{"compound": "tantalum vanadium carbide (Ta₄VC₅)", "space_group": "C2/m, no. 12", "system": "at 3 GPa", "method": "MACE-MPA-0 (machine-learned potential)", "cell volume per atom [Å3/atom]": 10.7}
{"compound": "NbTe (niobium monotelluride)", "space_group": "P6₃/mmc, no. 194", "method": "DFT-r2SCAN", "theoretical energy band gap [eV]": 0.00}
{"compound": "W₂S₃Se", "system": "two-dimensional structure, uniaxial strain of +1% parallel to the shortest primitive vector", "method": "PBE0@PBE", "theoretical energy band gap [eV]": 3.05}
{"compound": "niobium tungsten molybdenum sulfide (NbWMo₂S₈)", "space_group": "Pmm2, no. 25", "system": "biaxial ε∥ = -2%, (010) plane", "method": "r²SCAN+D3(BJ)", "DOS near EF (about ±0.4 eV) [states/eV per atom]": 0.217, "total energy per atom referenced to zero strain [meV atom⁻¹]": 13.28, "⟨σ∥⟩ (tension positive) [GPa]": -6.011}
{"compound": "cubic CaVO3", "space_group": "Pm-3m", "method": "DFT-PBE", "remark": "doubtful", "maximum atom-resolved spin moment [μ_B]": 0.254}
{"compound": "lead titanium niobium oxide (Pb₂TiNbO₆)", "space_group": "P4/mmm, no. 123", "method": "DFT-PBE", "cell volume per atom [Å3/atom]": 13.1}
{"compound": "cubic BaTiO3", "space_group": "Pm-3m", "method": "DFT-PBEsol", "lowest ω_opt(Γ) (< 0 if imaginary) [cm⁻¹]": -198.7, "mean electronic dielectric constant ε∞": 6.802, "zero-frequency electronic refractive index (directional average)": 2.608, "birefringence (ne − no)": 0.000, "observed": "refractive index 2.4 (cubic, single crystal, approximate, above Curie point, interferometry); BaTiO3 (P4mm): electronic permittivity 5.76 (square of refractive index), size of the birefringence 0.064 (single crystal, at 600 nm)"}
{"compound": "NbWS4", "space_group": "P-3m1", "method": "PBE+D3(BJ)", "unit-cell edge length a [Å]": 3.224, "lattice constant c [Å]": 23.99, "density ρ [g/cm3]": 6.227, "average nearest-neighbor distance ⟨dNN⟩ [Å]": 2.434, "minimum distance from Nb to its nearest neighbors [Å]": 2.447, "longest Nb–X distance (X = first-shell neighbor) [Å]": 2.451}
{"compound": "LaSb₅O₁₂", "space_group": "R-3m, no. 166", "system": "biaxial ε∥ = +1.5%, (0001) plane", "method": "DFT (LDA)", "remark": "doubtful", "harmonic mean of the directional hole effective masses [m0]": 2.071}
{"compound": "Pt2Mo-type VNi2", "space_group": "Immm", "method": "MEAM (force field)", "remark": "doubtful: it relaxed to a cell whose proportions differ from the given one's by over 8%", "lowest ω_opt(Γ) (< 0 if imaginary) [cm⁻¹]": 226.0}
{"compound": "K2ClBr", "space_group": "R-3m", "system": "+0.5% biaxial strain in the (0001) plane", "method": "HSE06@PBE", "theoretical lowest direct band-gap energy E_dir [eV]": 5.710}
{"compound": "scandium lead tantalum oxide (ScPb₂TaO₆)", "space_group": "Imm2, no. 44", "system": "Pmm2 ordering, 100% unlike pairs", "method": "DFT-PBEsol", "harmonic mean of the directional hole effective masses [m0]": 0.539, "energy relative to the ordered Amm2 structure [meV atom⁻¹]": -19.21}